bare p(2×2) buckled-dimer (100) surface of silicon modified by adding 5.1 HF per square nanometer, recoil ejection of F from the surface, kick along the outward normal to the F atom, which has 1 F-Si bond to the surface and is outermost, 1.18 nm² cell at 0 K by r2SCAN (remark: Bader's method divides the host's own bonds unreliably) -> pre-recoil average Bader net charge of the silicon atoms bonded to it 1.36 e